## amorphous In-Ga-Zn oxide (In:Ga:Zn = 2:2:1), O atom (bonded to 3 Ga; 3.88 Å from the defect) at interstitial H (charge +1; as a hydroxyl; nearest metals Ga at 2.4 Å, Ga at 2.4 Å, In at 2.9 Å, In at 3.1 Å and Ga at 3.1 Å)
HSE06 on r2SCAN geometries results
remark: such values missed their lab check; a learned potential made the glass
quadrupole coupling C_Q of ¹⁷O: 6.17 MHz

## interstitial N at the coincidence interface of B20 CoSi(001) with Ru(0001), one solute atom per 0.96 nm², matched at 5:15 surface cells, rotated by 11.6°, Ru strained by 2.5% and -1.4%
DFT (PBEsol) results
remark: the same calculation in r2SCAN missed its lab check; an idealized interface, with no sites tried inside the Ru; the interface was relaxed in a higher electronic state; the conductor would break within itself first
Rice-Wang change in the work of separation per solute atom (negative if embrittling) (solute on the CoSi fracture surface): -0.49 eV

## a-Ta2O5 with a surface OH coverage of 4.7 per nm², reaction [C2H3O2]* + MoO2Cl2 → Cl* + [C2H3O2]MoO2Cl* at a full inhibitor layer of acetic acid (bound by AcOH + OH* → C2H3O2* + H2O; 3.9 per nm²), less one molecule per cell,, 1.27 nm² surface unit cell
rev-vdW-DF2//r2SCAN+rVV10 results
remark: not checked against measurements; in the adsorbed product the ligand only bridges to the surface; one patch of a glass that a learned potential made; the slab has a lower form
reaction energy (from the separated reactants to the adsorbed products): -0.99 eV

## Si, Ge_Si–Si_i pair, charge +2, atom: Ge with 5 Si at 2.40 to 2.80 Å, part of the defect
HSE06 ΔSCF on r2SCAN geometries results
remark: such values missed their lab check; one k-point can split like atoms by about 0.3 eV
core-level Ge 2p binding-energy shift (relative to Ge on Si's site at charge 0): 0.85 eV

## N on O's site in amorphous InGaZnO4 (cooled at 3 K/ps), at an O site originally bonded to Zn at 1.96 Å, Ga at 2.02 Å, In at 2.19 Å, In at 2.26 Å, Fermi level at the conduction band minimum, against ½N2 and ½O2
HISS results
remark: a learned potential made the glass; not checked against measurements, and a related check on crystals missed; a single hole may be bound too weakly; one site in one model
formation energy (charge 0): 4.99 eV

## the reaction Mo(NH2)F* + H* → Mo(NH2)* + HF* on Mo/N-terminated β-Mo2N(001)
r2SCAN+rVV10//rev-vdW-DF2 results
remark: the same calculation in rev-vdW-DF2 missed its lab check; the saddle is only one stage's, and another may be higher; DFT didn't follow the whole path
activation barrier from the separately adsorbed reactants: 2.36 eV

## isolated system of one neutral fluorine atom and one neutral cesium atom, lowest electronic state obtained, classical binary collision, repulsive part of the potential only, energy in the centre-of-mass frame
scalar-relativistic CCSD(T) results
remark: not checked against measurements
momentum-transfer cross section (at 100 eV): 3.29 Å²
momentum-transfer cross section (at 300 eV): 2.05 Å²
momentum-transfer cross section (at 1000 eV): 1.00 Å²
momentum-transfer cross section (at 3000 eV): 0.464 Å²

## gas-phase reaction GeMe3(NHiPr) → GeHMe3 + HN=CMe2
ωB97M-V//PBE0-D3(BJ) results
remark: not checked against measurements
reaction enthalpy at 298 K: 87.2 kJ/mol
Gibbs energy of reaction at 298 K and 1 bar: 38 kJ/mol
Gibbs energy of reaction at 500 K and 1 bar: 2 kJ/mol
Gibbs energy of reaction at 700 K and 1 bar: -33 kJ/mol

## a-SiO2 with a surface OH coverage of 4.1 per nm², reaction [C2H3O2]* + Mo(PhEt)2 → [C2H3O2]Mo(PhEt)* + PhEt (Mo(PhEt)2 = bis(ethylbenzene)molybdenum) at a full inhibitor layer of acetic acid (bound by AcOH + OH* → C2H3O2* + H2O; 3.4 per nm²), 1.45 nm² surface unit cell
HSE06-D3(BJ)//r2SCAN+rVV10 results
remark: not checked against measurements; one patch of a glass that a learned potential made; the separated products may be too high; the slab has a lower form
reaction energy (from the separated reactants to the separated products): 1.29 eV

## SiO2 on Si(001), Si atom (bonded to 3 O at 1.61 to 1.63 Å and 1 S at 2.12 Å; bonded to the added S; 3.2 Å into the amorphous SiO2 from the interface) at a Si dangling bond (backed by three O) with added SH (charge 0; 3.3 Å into the amorphous SiO2 from the interface) in a stack
HSE06 ΔSCF results
remark: atoms' shifts narrowly missed their lab check; one small model of the interface; the frozen core made Si's shifts 12% too large in test molecules
core-level Si 2p binding-energy shift (relative to the same atom without the defect): 0.42 eV

## unsupported (101) nanosheet comprising 5 cationic layers of t-HfO2 (P42/nmc), 3.6 × 3.6 × 5.2 Å cell setting, +1.5% equibiaxial strain, adsorbate-free
one-shot HSE06 on r2SCAN+rVV10 orbitals and geometries results
remark: not checked against measurements
energy of the equally strained crystal that it was cut from relative to the bulk monoclinic (P21/c) phase without strain: 163.3 meV per cation

## amorphous phase of In-Ga-Zn-O with 4:1:1 cation stoichiometry, O atom (neighbours Ga at 1.80 Å (which has 4 O), Ga at 1.92 Å (5 O), In at 2.11 Å (5 O); 3.92 Å from the defect) at interstitial H (charge -1; as H on metal; nearest metals In at 1.8 Å, Zn at 2.1 Å, In at 2.6 Å, Zn at 2.8 Å and In at 3.0 Å)
HSE06 ΔSCF on r2SCAN geometries results
remark: not checked against measurements; a learned potential made the glass; usually not the lowest form at this charge; without the cell's charged background, about 0.2 eV higher per unit of positive charge
core-level O 1s binding-energy shift (relative to its element's mean in the defect-free film): 0.04 eV

## first transition state for Al–O bond cleavage in AlF2(H2O)-OAl(OH)2(H2O) (Al2O3 cluster model) by H3PO4 in water, 3 further explicit waters, etchant at 1 mol/L, a path on which the metal first binds the new group; at this point: Al-O forms
B3LYP-D4/C-PCM results
Al-O distance (bond to the leaving group): 1.804 Å
magnitude of the imaginary frequency: 134 cm-1
Al-O distance (forming bond): 2.576 Å
angle between the forming bond and the bond to the leaving group: 69 degrees

## gaseous WO2(NH2)2, name: diamidodioxotungsten
binary-encounter-Bethe (BEB) theory on Hartree-Fock orbitals with an ωB97M-V threshold results
remark: not checked against measurements; Hartree-Fock's electronic state may differ from DFT's
peak total electron-impact ionization cross section: 11.2 Å²
electron energy at the peak of the ionization cross section: 90 eV

## A-type La2O3, Sb_i defect, in the lowest-energy configuration along its migration path
HSE06 hybrid DFT results
remark: not checked against measurements
lowest principal value of the elastic dipole (positive if it expands the crystal) (charge -1, Fermi level at the valence band top): 21.8 eV
middle principal value of the elastic dipole (positive if it expands the crystal) (charge -1, Fermi level at the valence band top): 26.7 eV
highest principal value of the elastic dipole (positive if it expands the crystal) (charge -1, Fermi level at the valence band top): 49.0 eV

## SiGe:Al (F-43m, [Al] = 1.5×10²¹ cm⁻³, 6.25% of the Ge sublattice), ordered-alloy model without spin-orbit coupling, periodic arrangement of neutral dopant atoms, undoped bulk r2SCAN cell dimensions
LAK on r2SCAN geometries results
remark: not checked against measurements
Fermi level below the valence band edge (undoped host with as many holes in rigid bands): 0.442 eV
density of states at the Fermi level (undoped host with as many holes in rigid bands): 5.6e+21 per eV per cm³

## gas-phase electron-impact dissociative ionization e + WOI → WI⁺ + O + 2e
PBE0-D3(BJ)//ωB97X-D3(BJ) results
remark: not checked against measurements
thermochemical threshold energy at 0 K: 14.89 eV

## uncovered (0001) face of ruthenium, S atom (bonded to H and C, and to 2 Ru of the surface) of intact adsorbed BuSH, θ = 0.99 nm⁻²
r2SCAN ΔSCF on r2SCAN+rVV10 geometries results
remark: not checked against measurements; at best metastable, as a reacted form is lower
core-level S 2p3/2 binding-energy shift (relative to S bonded to H and C in gaseous BuSH, after adding the adsorbate-free surface's work function): 0.02 eV
initial-state part of the S 2p3/2 shift (relative to S bonded to H and C in gaseous BuSH, after adding the adsorbate-free surface's work function): 3.31 eV
final-state (screening) part of the S 2p3/2 shift (relative to S bonded to H and C in gaseous BuSH, after adding the adsorbate-free surface's work function): -3.29 eV

## reaction SiH3CH3* → CH3* + SiH3* on Ru/Si-terminated CsCl-type RuSi(110)
harmonic transition-state theory on r2SCAN+rVV10//rev-vdW-DF2 results
remark: the same calculation in rev-vdW-DF2 missed its lab check on barriers; it probably has a faster way to split
log10 of the forward rate constant in s⁻¹ (200 °C): -2.5
log10 of the forward rate constant in s⁻¹ (300 °C): 0.1
log10 of the forward rate constant in s⁻¹ (400 °C): 2.0
log10 of the backward rate constant in s⁻¹ (300 °C, per site at unit coverages): 6.7
log10 of the reaction probability per collision from the gas (300 °C): -0.4

## gas-phase DEA reaction AlOF + e⁻ → AlF + O⁻
PBE0-D3(BJ)//ωB97X-D3(BJ) results
remark: not checked against measurements
thermochemical threshold energy at 0 K: 2.59 eV

## amorphous In-Zn oxide (In:Zn = 1:3), O atom (neighbours Zn at 1.93 Å (which has 3 O), Zn at 2.00 Å (4 O), In at 2.09 Å (5 O), In at 2.13 Å (6 O); 2.77 Å from the defect) at an O vacancy holding one H (charge +1; as H on metal; the missing O was bonded to 2 In and 2 Zn; nearest metals Zn at 1.8 Å, Zn at 2.3 Å, In at 2.5 Å, In at 2.6 Å and Zn at 2.8 Å)
HSE06 ΔSCF on r2SCAN geometries results
remark: not checked against measurements; a learned potential made the glass; without the cell's charged background, about 0.2 eV higher per unit of positive charge
core-level O 1s binding-energy shift (relative to its element's mean in the defect-free film): -0.19 eV

## Cr_Mo+V_Te defect complex in free-standing 2H-MoTe2 single layer
r2SCAN+rVV10 results
most stable charge with Fermi level in mid gap: 0.00 e

## gas-phase dissociative electron attachment e⁻ + SiMeBr2 → SiBr2 + CH3⁻
r2SCAN-D4//ωB97X-D3(BJ) results
remark: not checked against measurements
thermochemical threshold energy at 0 K: 2.25 eV

## the gas-phase reaction Hf2Br8 → 2 HfBr4
rev-vdW-DF2//PBE0-D3(BJ) results
remark: not checked against measurements
dissociation enthalpy at 298 K: 11.3 kJ/mol

## Hf0.5Zr0.5O2 in the monoclinic P21/c phase, epitaxial constraint: polar phase (001), biaxial strain +2%, orientation of lowest energy for this phase, 1 SQS, Hf16Zr16O64
r2SCAN+rVV10 results
mean Born effective charge of Hf: 5.18 e
mean Born effective charge of Zr: 5.26 e
mean Born effective charge of O: -2.61 e

## single Sn-for-Ti substitution 1.3 Å under the terminating Al plane of Al3Ti(110), off-site relaxation of Sn
rev-vdW-DF2 results
remark: this method missed its lab check on pure metals
substitution energy (Sn taken from solid α-Sn, Ti returned to solid Ti): 1.60 eV
segregation energy (from the like site 4.0 Å deep, negative if this site is favored): -0.63 eV

## reaction Al(CH3)2Cl* → Al(CH3)2* + Cl* on Al-terminated θ-CuAl2(001) precovered with 15.7 Al per nm², 1.46 nm² surface supercell
rev-vdW-DF2 results
remark: this method missed its lab check on clean surfaces' barriers; the surface itself rearranges
activation barrier from the adsorbed reactant: 0.27 eV
reverse activation barrier from the separately adsorbed products: 0.16 eV
energy of the transition state relative to the gas-phase reactant: -0.92 eV
energy of the transition state less that on the clean surface, both relative to the gas: 0.00 eV

## amorphous hydrogenated silicon nitride (SiN:H) with 20 atomic percent hydrogen (simulation cell Si44N62H26), reaction Si-N + H2O → Si-OH + H-N of one molecule with one Si-N bond, at one 1.79 Å bond picked for a low transition state and for a low product, with the attacked Si bonded to 1 H and 3 N, and the leaving N to 1 H and 2 Si at angles of 109° and 136° to the bond
PBE0-D3(BJ) on r2SCAN+rVV10 geometries results
remark: the same calculation in r2SCAN+rVV10 missed its lab check on reaction energies; the glass is a bond-switching model; includes a lasting rearrangement of the glass
reaction energy (from the free gas and the empty glass, negative if favourable): -1.59 eV

## adlayer of RhCp on Rh(111), 1.01 nm² surface supercell
rev-vdW-DF2 results
remark: not checked against measurements
mean formation energy per adsorbate (1.0 per nm², against Rh(s), CH4(g) and H2(g)): 5.08 eV
mean formation energy per adsorbate (2.0 per nm², against Rh(s), CH4(g) and H2(g)): 5.11 eV
mean formation energy per adsorbate (3.0 per nm², against Rh(s), CH4(g) and H2(g)): 5.08 eV
mean formation energy per adsorbate (4.0 per nm², against Rh(s), CH4(g) and H2(g)): 5.19 eV

## reaction Mo(CH2CHCH2)Cp(CO)2* → MoCp(CO)2* + CH2CHCH2* on Mo(110) precovered with 11.4 H per nm², 1.75 nm² surface supercell
harmonic transition-state theory on optB88-vdW//rev-vdW-DF2 results
remark: the same calculation in rev-vdW-DF2 missed its lab check on clean surfaces' barriers; an adsorbed state may be short-lived; the path may rise further; only an estimate, as no saddle converged; may be too fast, as any rise to the separated fragments isn't counted
log10 of the forward rate constant in s⁻¹ (200 °C): 11.0
log10 of the forward rate constant in s⁻¹ (300 °C): 11.4
log10 of the forward rate constant in s⁻¹ (400 °C): 11.7

## C(CHCH2)CHCHCHCH ring adsorbed on Al/Co-terminated CoAl(110)
rev-vdW-DF2 results
remark: this method missed its lab check
formation energy (against CH4(g) and H2(g)): 6.03 eV

## GaAs (F-43m), As on Ga's site at the antiphase boundary on (110), after a lateral shift from the ideal structure, charge state 0
HSE06 on r2SCAN geometries (VASP) results
remark: not checked against measurements; the reference site may not be converged
segregation energy (on the site nearest the fault plane, negative if bound): -0.415 eV